bare Ru(0001), methoxo(methyl)bis(methylcyclopentadienyl)hafnium adsorbed on a full inhibitor layer of butylphosphonic acid (bound by BuPO3H2 → PC4H10O3* + ½ H2; 5.7 per nm²), less one molecule per cell,, 1.57 nm² cell | r2SCAN+rVV10 (remark: not checked against measurements; includes a rearrangement of the surface; the reference layer relaxed to a lower form) | molecular adsorption energy (negative if bound) -0.75 eV
amorphous Al2O3 with 7.2 OH per nm², MoOCl4 adsorbed on a full inhibitor layer of butylphosphonic acid (bound by BuPO3H2 + OH* → PC4H10O3* + H2O; 5.4 per nm²), 1.11 nm² cell | rev-vdW-DF2//r2SCAN+rVV10 (remark: not checked against measurements; one patch of a glass that a learned potential made; the reference layer relaxed to a lower form; the slab has a lower form) | molecular adsorption energy (negative if bound) -0.44 eV
TiN(111) covered by a complete O layer continuing the N sublattice, with H on one third of the O atoms, tetrakis(dimethylamido)zirconium adsorbed, in-plane cell area 0.93 nm² | r2SCAN+rVV10 (remark: not checked against measurements; a lower, reacted state exists) | molecular adsorption energy (negative if bound) -0.67 eV
a-Si3N4 with 4.3 NH2/nm² and 4.3 NH/nm², (dimethylamino)dimethyl(3,3,3-trifluoropropyl)silane adsorbed, in-plane cell area 1.16 nm² | HSE06-D3(BJ)//r2SCAN+rVV10 (remark: not checked against measurements; one patch of a glass that a learned potential made; the slab has a lower form) | molecular adsorption energy (negative if bound) -0.90 eV
a-HfO2 with a surface OH coverage of 6.7 per nm², tetrakis(dimethylamido)hafnium adsorbed on a full inhibitor layer of acetylacetone (enol) (bound by Hacac + OH* → C5H7O2* + H2O; 3.3 per nm²), in-plane cell area 1.19 nm² | r2SCAN+rVV10 (remark: not checked against measurements; one patch of a glass that a learned potential made) | molecular adsorption energy (negative if bound) -0.74 eV
bare W(110), (cyclopentadienyl)tris(dimethylamido)hafnium adsorbed on a full inhibitor layer of pyridine (bound by pyridine → C5H4N* + ½ H2; 4.7 per nm²), less one molecule per cell,, 1.48 nm² cell | rev-vdW-DF2//r2SCAN+rVV10 (remark: not checked against measurements) | molecular adsorption energy (negative if bound) -0.96 eV
bare (111) face of copper, tetrakis(ethylmethylamido)hafnium adsorbed on a full inhibitor layer of pyridine (bound by pyridine → C5H4N* + ½ H2; 4.7 per nm²), less one molecule per cell,, in-plane cell area 1.48 nm² | optB88-vdW//r2SCAN+rVV10 (remark: not checked against measurements) | molecular adsorption energy (negative if bound) -1.31 eV
methylated amorphous SiO2 as a model for SiOCH, with 2.8 Si–CH3 nm⁻² and 1.4 OH nm⁻², RuO4 adsorbed on a full inhibitor layer of butyltrihydroxysilane (bound by Si(nBu)(OH)3 → SiC4H11O3* + H*; 2.8 per nm²), less one molecule per cell,, in-plane cell area 1.45 nm² | optB88-vdW//r2SCAN+rVV10 (remark: not checked against measurements; one patch of a glass that a learned potential made; the slab may have a lower form) | molecular adsorption energy (negative if bound) -0.84 eV
bare Co(0001), MoCl5 adsorbed on a full inhibitor layer of (dimethylamino)trimethylsilane (bound by SiMe3(NMe2) → SiC5H14N* + ½ H2; 2.0 per nm²), 1.47 nm² cell | optB88-vdW//r2SCAN+rVV10 (remark: not checked against measurements; the inhibitors move aside, over an unknown barrier) | molecular adsorption energy (negative if bound) -4.08 eV
bare Mo(110), bis(ethylcyclopentadienyl)ruthenium adsorbed on a full inhibitor layer of aniline (bound by aniline → C6H6N* + ½ H2; 2.6 per nm²), 1.54 nm² cell | optB88-vdW//r2SCAN+rVV10 (remark: not checked against measurements) | molecular adsorption energy (negative if bound) -0.89 eV
clean (001) surface of C54-TiSi2, tricarbonyl(trimethylenemethane)ruthenium adsorbed on a full inhibitor layer of 3-hexyne (bound by hexyne → C6H9* + H*; 2.6 per nm²), in-plane cell area 1.57 nm² | r2SCAN+rVV10 (remark: not checked against measurements; the slab has a lower form) | molecular adsorption energy (negative if bound) -0.43 eV
bare (111) face of platinum, bis(cyclopentadienyl)dihydridomolybdenum adsorbed, in-plane cell area 1.07 nm² | r2SCAN+rVV10 (remark: its electronic state is in doubt; the adsorbed molecule has a nearly broken bond) | molecular adsorption energy (negative if bound) -3.40 eV
OH-terminated disordered RuO2 layer on Ru(0001) at 3.8 OH/nm², modelling native ruthenium oxide, HfCl4 adsorbed on a full inhibitor layer of (dimethylamino)trimethylsilane (bound by SiMe3(NMe2) + H* → SiC3H9* + C2H7N; 2.5 per nm²), less one molecule per cell,, in-plane cell area 1.57 nm² | rev-vdW-DF2//r2SCAN+rVV10 (remark: not checked against measurements; its electronic state is in doubt; one patch of a glass that a learned potential made) | molecular adsorption energy (negative if bound) -2.12 eV
amorphous WO3 with 4.1 OH per nm² (a model of tungsten's native oxide), HfCl4 adsorbed on a full inhibitor layer of acetic acid (bound by AcOH + OH* → C2H3O2* + H2O; 3.4 per nm²), 1.46 nm² cell | optB88-vdW//r2SCAN+rVV10 (remark: not checked against measurements; one patch of a glass that a learned potential made) | molecular adsorption energy (negative if bound) -1.43 eV